LiTlBr2Cl2 [Cm], 1 + 1 superlattice by DFT-LDA => bulk elastic modulus 24 GPa
NaLiB2C2 [P-3m1, no. 164], 1/1 superlattice by PBE0@PBE => calculated band gap 2.6 eV